Compound	Functional	Remark	Transition-state energy relative to the separately adsorbed reactants [eV]
cyclo[C(CH2CH3)(O)CCHCHCH]* + O* → cyclo[C(CH2CH3)(O)CCCHCH]* + OH* on Ru(10-15)	rev-vdW-DF2	this method missed its lab check	1.54
CH2CN + O → CHCN + OH reaction with all species adsorbed on Mo(110)	r²SCAN+rVV10//rev-vdW-DF2	the same calculation in rev-vdW-DF2 missed its lab check	1.71